MgNiSn (P4/nmm, #129)
functional: r2SCAN
average Bader charge of Mg: 1.56 e
average Bader charge of Ni: -0.79 e
average Bader charge of Sn: -0.78 e

Ca3Ga4Si2 (C2/m)
functional: r2SCAN
ρλ along the worst axis: 45.2 ×10⁻¹⁶ Ω m²

Pb₆AmF₁₅ (R3m, #160)
functional: r2SCAN
saturation magnetization: 0.20 T

YAu3Al3 (P21/m)
functional: r2SCAN
color coordinate L*: 77
a*: 0.00
colour coordinate b*: -2
CIELAB chroma C*: 2

CsKAuF₆ (Cm, #8)
functional: r2SCAN
2p orbital population per F atom (occupied states): 5.6
centre of gravity of the occupied F 2p states with respect to the top of the valence band: -3.16 eV

TlEu(SO₄)₂ (P2/c, #13)
functional: r2SCAN
effective mass of holes at 15° to the c-axis: 11 mₑ
hole mass transverse to that direction: 23 mₑ

NaAgMnTe₃ (P2₁/m, #11)
functional: r2SCAN+rVV10
average Bader charge of Na: 0.86 e
average Bader charge of Ag: 0.03 e
average Bader charge of Mn: 0.92 e
average Bader charge of Te: -0.60 e

NiRh₂Cu₆ (P-1, #2)
functional: r2SCAN
G: 66.4 GPa
Young's modulus: 178 GPa
Poisson ratio (ν): 0.34
ρ: 9.97 g/cm3
bulk modulus under hydrostatic loading: 189 GPa
universal elastic anisotropy index: 1.9

UPuRuPd (F-43m)
functional: r2SCAN
average Bader volume per U atom: 18.4 Å^3
average Bader volume per Pu atom: 17.6 Å^3
average Bader volume per Ru atom: 17.1 Å^3
average Bader volume per Pd atom: 16.4 Å^3

Ba₂MnNbO₆ (I4/mmm, #139)
functional: r2SCAN+U shifted to the HSE06 gap
refractive index in the long-wavelength limit: 2.17
high-frequency dielectric constant: 4.73
refractive index at 589 nm: 2.25
double refraction at long wavelengths: 0.118
Δn(589 nm): 0.155
threshold energy for direct absorption of 1 per micrometer: 2.93 eV

C₄H₅O₃F₃ (P-1, #2)
functional: HSE06
calculated VBM–CBM gap: 6.80 eV

Mn₇F₁₈ (P-1, #2)
functional: r2SCAN+U
effective DOS N_v (T = 300 K): 3.8e+20 per cm³
VB1–VB2 splitting in the spin channel of the VBM: 0.40 eV

TiVO₄ (Cm, #8)
functional: r2SCAN+U shifted to the HSE06 gap
refractive index n at 6° from [100] (λ = 589 nm): 2.28
refractive index n along [010] at λ = 589 nm: 2.41
refractive index at 589 nm for light polarized nearly perpendicular to the ab plane: 2.57

Mg₃Cu₄Al₇ (C2/m, #12)
functional: r2SCAN
G: 43.3 GPa
Young's modulus: 112 GPa
Poisson ratio (ν): 0.29
ρ: 3.81 g/cm3
bulk modulus under hydrostatic loading: 88.6 GPa
universal elastic anisotropy index: 0.25

La₂RhZn₇ (P-4m2, #115)
functional: r2SCAN
formation energy from the elements: -0.40 eV per atom

BaZn₃Ga₂ (C2/m, #12)
functional: r2SCAN
ω_p: 4.07 eV
√⟨v_F²⟩: 7.03 ×10⁵ m/s
ρλ: 21.9 ×10⁻¹⁶ Ω m²
minimum plasma energy ħω_p: 3.24 eV
largest principal value of ω_p: 4.99 eV
product of resistivity and electron mean free path along the most favourable axis: 15.2 ×10⁻¹⁶ Ω m²